## SnSSe [P3m1], sheet, 1 layer
DFT-LDA results
cleavage energy: 0.22 J/m²

## MgCd2O3 [P3m1], (11-20) surface, 6.9 Å film
GGA-PBEsol results
mean distance to the nearest neighbour: 2.023 Å
distance between the film's outermost nuclei: 5.519 Å
shortest distance between two atoms: 1.883 Å

## NiPd<sub>2</sub>Co [Cmmm, orthorhombic]
rVV10 results
magnetic moment: 0.81 μB per atom

## Te<sub>8</sub>Se (100) [C2, monoclinic], 3.7-Å-thick slab
GGA-PBE results
ionization energy: 4.96 eV